Simulation summary

Within r2SCAN+rVV10, antipolar o-Hf0.5Zr0.5O2 (Pbca) containing 6.25% Gd and 6.25% Sc on a cation basis plus compensating V_O on 3.12% of the O sublattice (no applied stress, one SQS realization with cell contents Hf14Zr14Gd2Sc2O62) (remark: not checked against measurements; the polar phase is strongly distorted) is found to have an energy above the polar orthorhombic phase (Pca2_1) of -3.0 meV per formula unit.
Within rev-vdW-DF2, CH2C* → CHC* + H* on Al/Rh-terminated RhAl(110) (remark: this method missed its lab check) is found to have an activation barrier relative to the adsorbed reactant of 0.96 eV.
CsCl-type ScAg (J ∥ [001] on (110), single crystal, Fuchs-Sondheimer-type diffuse surfaces with p = 0) was studied in r2SCAN + a Boltzmann size-effect model (remark: not checked against measurements; its bulk resistivity comes from a calculation that missed its lab check), where its film resistivity ρ at t = 5 nm, T = 295 K equals 24.7 μΩ·cm, its film resistivity ρ at t = 10 nm, T = 295 K equals 21.9 μΩ·cm and its film resistivity ρ at t = 20 nm, T = 295 K equals 20.5 μΩ·cm.
the encounter complex in the gas-phase silyl-transfer reaction between GaF3 and Si2H6 yielding Ga(SiH3)F2 and SiH3F (S = 0) was studied in ωB97M-V//ωB97X-D3(BJ) (remark: not checked against measurements), where its 298 K enthalpy referenced to the isolated reactants equals -38.5 kJ/mol.
Within rev-vdW-DF2, Ta_Mo defect at a depth of 4.6 Å in Mo/Si-terminated tetragonal MoSi2(110) is found to have a height of Ta relative to the top atomic plane of the clean surface of -4.54 angstrom, an off-site relaxation distance of tantalum of 0.02 angstrom, a nearest Ta–Si separation of 2.64 angstrom, a Bader charge of the tantalum atom of 0.73 e and a maximum host-atom displacement Δr_max of 0.05 angstrom.
Within HSE06-D3(BJ)//r2SCAN+rVV10, tris(acetylacetonato)iridium adsorbed on a full inhibitor layer of (dimethylamino)trimethylsilane (bound by SiMe3(NMe2) + H* → SiC3H9* + C2H7N; 2.8 per nm²), less one molecule per cell, on amorphous SiO2 with 4.1 OH per nm² (1.45 nm² cell) (remark: not checked against measurements; one patch of a glass that a learned potential made; the slab has a lower form) is found to have a molecular adsorption energy, E(surface + molecule) − E(surface) − E(molecule) of -0.90 eV.
A surface O atom (bonded to Mo of the adsorbate; 2.0 Å above the adsorbate-free surface's top heavy atom) beside reacted MoF6 (split into F5MoO (with O from the slab, with no bond to the surface) and F (on Al)) on a-Al2O3 (7.2 OH/nm²) (at a coverage of 0.90/nm²) was studied in r2SCAN ΔSCF on r2SCAN+rVV10 geometries (remark: its lab check passed, but had no case like this; one small patch, and a learned potential made the glass; the surface is metastable, as it has a lower form; includes a rearrangement of the slab; other products may be lower), where its initial-state contribution to the O 1s core-level shift relative to the substrate peak equals 1.98 eV.
the S–Re pair (neutral atoms, isolated) (lowest unrestricted SCF solution located) was studied in scalar-relativistic Hartree-Fock (remark: unlike r2SCAN's), where its net number of unpaired electrons at 1.6 Å equals 5 and its net number of unpaired electrons at 1.8 Å equals 5.